| formula | symmetry | method | calculated band gap Eg [eV] |
|---|---|---|---|
| ScAlN₂ | P4/mmm | GW (G0W0 from PBE) | 1.82 |
| NaAg3Li4S4 | P-43m | HSE06@PBE | 2.10 |